Simulation summary

Crystal, Case, Theory, Remark, Result
Ga2O3 with an amorphous structure, "O atom (neighbours Ga at 1.88 Å (which has 4 O), Ga at 1.91 Å (4 O), Ga at 2.20 Å (5 O), Ga at 2.20 Å (6 O); 3.96 Å from the defect) at an O vacancy holding one H (charge +1; as H on metal; the missing O was bonded to 3 Ga; nearest metals Ga at 1.8 Å, Ga at 2.1 Å, Ga at 2.4 Å, Ga at 3.2 Å and Ga at 3.5 Å)", r2SCAN ΔSCF, "not checked against measurements; a learned potential made the glass; without the cell's charged background, about 0.2 eV higher per unit of positive charge", O 1s core-level binding energy shift relative to the O average in the defect-free film 0.39 eV
amorphous In-Zn oxide (In:Zn = 5:1), "O atom (neighbours Zn at 2.02 Å (which has 5 O), In at 2.14 Å (6 O), In at 2.24 Å (5 O), In at 2.29 Å (5 O)), defect-free, quenched sample 4", HSE06 ΔSCF on r2SCAN geometries, not checked against measurements; a learned potential made the glass, O 1s core-level binding energy shift relative to the O average in the defect-free film 0.38 eV
a-Al2O3/a-SiO2 stack, O atom (bonded to 3 Al at 1.77 to 1.86 Å; 2.4 Å from the defect's centre; 2.9 Å into the amorphous Al2O3 from the interface) at an O vacancy (charge -2; 5.2 Å into the amorphous Al2O3 from the interface) in a stack, HSE06 ΔSCF, atoms' shifts narrowly missed their lab check; one small model of the interface, O 1s core-level shift (CLS) referenced to the same atom in the defect-free cell -0.84 eV
a-Al2O3/a-InGaZnO4 stack, "O atom (bonded to 1 H at 0.98 Å, 1 Zn at 1.96 Å and 1 Ga at 1.99 Å; bonded to the added H; 1.7 Å into the amorphous InGaZnO4 from the interface) at Cu on Ga's site with added H (charge 0; spin moment 1 μB; 1.5 Å into the amorphous InGaZnO4 from the interface) in a stack", HSE06 ΔSCF, atoms' shifts narrowly missed their lab check; one small model of the interface; the mean of any spin-split line; includes a wider rearrangement of the stack, O 1s core-level shift (CLS) referenced to the same atom in the defect-free cell 2.20 eV
amorphous 10:1:1 indium-gallium-zinc oxide, "O atom (neighbours Zn at 1.95 Å (which has 4 O), In at 2.18 Å (5 O), In at 2.20 Å (4 O), In at 2.20 Å (5 O); 2.47 Å from the defect) at interstitial H (charge -1; as H on metal; nearest metals In at 1.9 Å, In at 2.0 Å, Zn at 2.5 Å, In at 3.0 Å and In at 3.6 Å)", HSE06 ΔSCF on r2SCAN geometries, "not checked against measurements; a learned potential made the glass; usually not the lowest form at this charge; without the cell's charged background, about 0.2 eV higher per unit of positive charge", O 1s core-level binding energy shift relative to the O average in the defect-free film -0.28 eV
SiO2/Si0.25Ge0.75(001) stack (unstrained substrate), O atom (bonded to 2 Si at 1.61 to 1.65 Å with an angle of 135°; 3.4 Å from the defect's centre; 1.4 Å into the amorphous SiO2 from the interface) at a Ge dangling bond (backed by two Si and one Ge) (charge -1; 0.7 Å into the Si0.25Ge0.75 from the interface) in a stack, PBEsol ΔSCF on HSE06 geometries, atoms' shifts narrowly missed their lab check; one small model of the interface; the alloy is an ordered stand-in, "O 1s core-level shift (CLS) referenced to the same atom in the defect-free cell -0.64 eV; O 1s binding-energy shift excluding final-state screening, vs. the same atom with no defect -0.57 eV; core-hole screening contribution to the O 1s shift with respect to the same atom in the absence of the defect -0.07 eV"
amorphous indium zinc oxide with an atomic In:Zn ratio of 1:1, "O atom (neighbours Zn at 1.93 Å (which has 3 O), In at 2.19 Å (6 O), In at 2.20 Å (6 O), In at 2.32 Å (5 O); 2.56 Å from the defect) at an O vacancy (charge +2; the missing O was bonded to 2 In and 2 Zn; nearest metals Zn at 2.4 Å, In at 2.5 Å, Zn at 2.7 Å, In at 2.8 Å and Zn at 2.9 Å)", HSE06 ΔSCF on r2SCAN geometries, "not checked against measurements; a learned potential made the glass; without the cell's charged background, about 0.2 eV higher per unit of positive charge", O 1s core-level binding energy shift relative to the O average in the defect-free film 0.45 eV
amorphous gallium zinc oxide with an atomic Ga:Zn ratio of 1:2, "O atom (neighbours Zn at 1.87 Å (which has 3 O), Zn at 2.01 Å (4 O), Zn at 2.03 Å (3 O), Zn at 2.03 Å (5 O); 2.61 Å from the defect) at an O vacancy holding one H (charge +1; as H on metal; the missing O was bonded to 4 Zn; nearest metals Zn at 1.7 Å, Zn at 1.9 Å, Zn at 2.1 Å, Zn at 2.4 Å and Zn at 3.4 Å)", HSE06 ΔSCF on r2SCAN geometries, "not checked against measurements; a learned potential made the glass; without the cell's charged background, about 0.2 eV higher per unit of positive charge", O 1s core-level binding energy shift relative to the O average in the defect-free film 0.43 eV
"NH2-, OH- and NH-terminated amorphous Si2N2O (1.7, 3.4 and 3.4 per nm², respectively)", "O atom (bonded to N of the surface) of reacted O2 (split into O (on N) and O (on Si)), coverage 0.85 × 10¹⁴ cm⁻²", r2SCAN ΔSCF on r2SCAN+rVV10 geometries, "not checked against measurements; one small patch, and a learned potential made the glass; the surface is metastable, as it has a lower form; other products may be lower; less sure, as electrons probably drifted into a level that the hole pulls down", "EB(O 1s) − EB(O 1s of O bonded to 2 H in gas-phase H2O) -1.93 eV; electronic relaxation part of the oxygen 1s XPS shift, referenced to O attached to 2 H in H2O vapour -4.34 eV"
"F/Si(100)-(2×1) (1 ML, one F per dimer atom)", "O atom (in C2H5O; bonded to C, and to Si of the surface) of reacted Si(OEt)4 (split into C6H15FO3Si (with F from the slab, with no bond to the surface) and C2H5O (on Si)), coverage 0.85 × 10¹⁴ cm⁻²", r2SCAN ΔSCF on r2SCAN+rVV10 geometries, not checked against measurements; other products may be lower, O 1s XPS chemical shift with respect to gaseous tetraethyl orthosilicate (O bonded to C and Si) -0.26 eV; initial-state part of the O 1s shift (relative to O bonded to C and Si in gaseous Si(OEt)4) 1.81 eV; final-state (screening) part of the O 1s shift (relative to O bonded to C and Si in gaseous Si(OEt)4) -2.07 eV
amorphous indium gallium oxide with an atomic In:Ga ratio of 2:1, "O atom (of a hydroxyl; neighbours In at 2.13 Å (which has 6 O), In at 2.29 Å (6 O), In at 2.31 Å (5 O); H at 0.989 Å; 0.99 Å from the defect) at interstitial H (charge +1; as a hydroxyl; nearest metals In at 2.3 Å, In at 2.6 Å, In at 2.7 Å, In at 2.7 Å and Ga at 3.0 Å)", HSE06 ΔSCF on r2SCAN geometries, "a learned potential made the glass; without the cell's charged background, about 0.2 eV higher per unit of positive charge", O 1s core-level binding energy shift relative to the O average in the defect-free film 1.15 eV
a-HfO2/a-SiO2 stack, O atom (bonded to 3 Hf at 1.99 to 2.24 Å; 3.6 Å from the defect's centre; 3.1 Å into the amorphous HfO2 from the interface) at interstitial O (charge +2; 5.4 Å into the amorphous HfO2 from the interface) in a stack, HSE06 ΔSCF, atoms' shifts narrowly missed their lab check; one small model of the interface; includes a wider rearrangement of the stack, O 1s core-level shift (CLS) referenced to the same atom in the defect-free cell 0.18 eV